SrGeCl6 (Fm-3m) by rev-vdW-DF2 → theoretical band-gap energy 1.37 eV